With DFT (PBEsol), we obtain for Ta2AsTe2 [R-3m] a bulk modulus B0 of 38 GPa.
With r2SCAN+U, we obtain for Co2VO4 [Cm] a bulk modulus B0 of 174 GPa.
Calculations on CuCdO2 [I41/a] with DFT (r2SCAN) yield a bulk modulus B0 of 130 GPa.
With DFT (r2SCAN), we obtain for cadmium polonide [P63mc] a bulk modulus B0 of 35 GPa.